First-principles data

cubic BiK2Tl (space group Fm-3m)
functional: DFT (r2SCAN)
volume: 36.6 Å³ per atom

tetragonal As2NiSrV (space group P4/nmm)
functional: DFT (r2SCAN)
largest atomic moment: 1.51 μB
magnetisation: 0.00 T
size of the spin polarisation at Fermi level: 0.0 %
lead of parallel spins over the best other order: -118 meV per magnetic atom

hexagonal lithium tetrahydroborate (LiBH4) (space group P6_3mc)
functional: hybrid DFT (HSE06)
computed least direct gap: 8.21 eV

Ba7Se2Cl10 (space group C2/m)
functional: DFT-PBE
volume: 36.5 Å³ per atom